| crystal | symmetry | functional | result |
|---|---|---|---|
| monoclinic NaAgPuS₃ | No. 11 | r²SCAN | formation energy from the elements -1.3 eV per atom |
| orthorhombic Co₂O₃ | No. 60 | r2SCAN+U | number of 3d electrons per cobalt atom in filled states 7.2; VBM-referenced center of mass of the occupied Co 3d partial DOS -2.00 eV; number of 2p electrons per oxygen atom in filled states 4.9; VBM-referenced center of mass of the occupied O 2p partial DOS -3.72 eV |
| CsTl2HCl4 | Fmm2 | r2SCAN+rVV10 shifted to the HSE06 gap | optical absorption edge at 1 μm⁻¹ (direct transitions only) 3.34 eV; calculated onset energy in excess of the band gap E_g 0.54 eV; optical absorption edge at 10 μm⁻¹ (direct transitions only) 4.24 eV; direct-transition absorption coefficient α(589 nm) 0.00 per μm; ideal PCE at 0.5 μm absorber thickness (direct transitions only) 1.7 % |
| cubic Au₄Sn₃ | No. 220 | r²SCAN | density of states at the Fermi energy including spin-orbit interaction 0.37 per eV per atom |
| monoclinic PbMgSn₂Br₈ | No. 10 | r2SCAN+rVV10 | calculated bandgap energy 2.6 eV |
| trigonal NaCaHoBr₆ | No. 163 | r2SCAN+rVV10 | Ho–Br nearest-neighbor distance 2.78 angstrom; Ca–Br nearest-neighbor distance 2.88 angstrom; Na–Br nearest-neighbor distance 2.97 angstrom |
| rhombohedral RhIr₄ | No. 166 | r²SCAN | ε_1 at 633 nm -25; optical dielectric constant (imaginary part, 633 nm) 38 |
| Ba3Mg | Cmcm | r²SCAN | total magnetic moment per atom 0.1 μB per atom |
| monoclinic KDySiSe₄ | No. 4 | r2SCAN+rVV10 shifted to the HSE06 gap | principal refractive index at 589 nm (axis nearly normal to the ab plane) 2.37; b-axis refractive index at 589 nm 2.45; refractive index at 589 nm for light polarized at 4° to a 2.51 |
| monoclinic Ba₃Zn₂Bi₄ | No. 12 | r2SCAN+rVV10 | cell volume per atom 35 Å^3/atom |
| K2VSe2S | P-1 | r2SCAN+rVV10 | S quadrupolar coupling magnitude 3.44 MHz; highest S NQR frequency 1.74 MHz |
| trigonal KCaMoCl₆ | No. 163 | r2SCAN+U+rVV10 | formation energy from the elements -2.0 eV per atom |
| CsVO(SO4)2 | P21/c | r²SCAN | electric field gradient V_zz at Cs -4.92 ×10²¹ V/m²; η of the EFG at Cs 0.90; Cs quadrupolar coupling magnitude 0.408 MHz; highest Cs NQR frequency 0.080 MHz; electric field gradient V_zz at V -3.48 ×10²¹ V/m²; η of the EFG at V 0.77 |
| monoclinic InGa₂Al₂ | No. 12 | r²SCAN | average QTAIM charge of In 0.34 e; average QTAIM charge of Ga -1.12 e; average QTAIM charge of Al 0.95 e |
| cubic Co₄PdSe₈ | No. 216 | r²SCAN | ε_2 at 0.5 eV excluding the intraband (Drude) term 44; ε_2 at 0.75 eV excluding the intraband (Drude) term 45; ε_2 at 1 eV excluding the intraband (Drude) term 16; ε_2 at 1.25 eV excluding the intraband (Drude) term 11; ε_2 at 1.5 eV excluding the intraband (Drude) term 12; ε_2 at 2 eV excluding the intraband (Drude) term 15 |
| triclinic Nb₃MoMn₈ | No. 1 | r²SCAN | logarithmic volume derivative of the magnetic moment 1.66; hydrostatic bulk modulus 118 GPa |
| orthorhombic TaGa₂ | No. 63 | r²SCAN | bare plasma frequency ω_pl 4.60 eV; root-mean-square Fermi velocity 6.43 ×10⁵ m/s; ρ_0λ product 16.2 ×10⁻¹⁶ Ω m²; ħω_p,min 3.60 eV; largest principal plasma frequency 5.49 eV; ρλ along the most favorable axis 11.2 ×10⁻¹⁶ Ω m² |
| monoclinic Sc₆GeAs₂Se₃ | No. 12 | r²SCAN | number of 3d electrons per scandium atom in filled states 1.8; occupied Sc 3d band centre relative to E_F -3.11 eV; number of 4s electrons per germanium atom in filled states 1.4; occupied Ge 4s band centre relative to E_F -8.77 eV; number of 4p electrons per germanium atom in filled states 3.4; occupied Ge 4p band centre relative to E_F -2.20 eV |
| monoclinic KSbOSe | No. 9 | r2SCAN+rVV10 shifted to the HSE06 gap | calculated onset energy in excess of the band gap E_g 0.28 eV; optical absorption edge at 10 μm⁻¹ (direct transitions only) 3.12 eV; direct-transition absorption coefficient α(589 nm) 0.00 per μm; ideal PCE at 0.5 μm absorber thickness (direct transitions only) 7.7 % |
| orthorhombic MoRu₃ | No. 59 | r²SCAN | number of 4d electrons per molybdenum atom in filled states 5.1; occupied Mo 4d band centre relative to E_F -2.92 eV; number of 4d electrons per ruthenium atom in filled states 7.2; occupied Ru 4d band centre relative to E_F -2.93 eV |
| orthorhombic MnCuAu₂ | No. 59 | r²SCAN | calculated bandgap energy 0.0 eV |
| FeCoP | P4/nmm | r²SCAN | ε_1 at 633 nm 11; optical dielectric constant (imaginary part, 633 nm) 26 |
| tetragonal Pd₉Bi₂Sb | No. 123 | r²SCAN | bare Drude plasma energy 4.23 eV; minimum Drude plasma frequency over polarization directions 4.00 eV; lowest plasmon energy 13.59 eV; plasmonic quality factor −ε_1/ε_2 at 633 nm 0.21; opaque-surface solar absorptance α_sol 39 %; luminous transmittance of a 10 nm thick film 16 % |
| ScCo3B | Pm-3m | r²SCAN | calculated bandgap energy 0.0 eV |